GeS4Sc2 (space group Pnma, #62) | HSE06 hybrid DFT | computed energy band gap 1.9 eV